* HfO2 (Pca21), interstitial Ar, in the lowest form on its migration path: DFT (r2SCAN) (remark: not checked against measurements) defect relaxation volume for q = 0 18.8 Å³
* zircon-type HfSiO₄, vacant Si site, lowest-energy configuration for each charge state: HSEsol (remark: not checked against measurements) Ω_rel for q = -1 with E_F at the valence-band maximum 3.3 Å³, defect relaxation volume in charge state -1 at E_F = E_CBM -0.3 Å³